Within RPBE//rev-vdW-DF2, the reaction HCOOH* → HCO* + OH* on Ru(10-15) precovered with 2.4 Me-amd per nm² (1.69 nm² cell, Me-amd: N,N'-dimethylacetamidinate) (remark: any barrier to entering the layer is left out) is found to have an energy of the transition state relative to the gas-phase reactant of 0.84 eV. the reaction Mo(PhEt)2* → Mo(PhEt)* + PhEt* on Mo(110) precovered with 9.1 O per nm² (1.75 nm² cell, PhEt: ethylbenzene) was studied in r2SCAN+rVV10//rev-vdW-DF2 (remark: the same calculation in rev-vdW-DF2 missed its lab check on clean surfaces' barriers; the path may rise further; any barrier to entering the layer is left out; only an estimate, as no saddle converged), where its energy of the transition state relative to the gas-phase reactant equals -1.21 eV. the reaction RhF6* → RhF5* + F* on Rh(111) precovered with 6.0 CH3 per nm² (1.01 nm² cell) was studied in optB88-vdW//rev-vdW-DF2 (remark: the same calculation in rev-vdW-DF2 missed its lab check on clean surfaces' barriers; the search may have missed a lower arrangement of the layer; any barrier to entering the layer is left out), where its energy of the transition state relative to the gas-phase reactant equals -4.56 eV.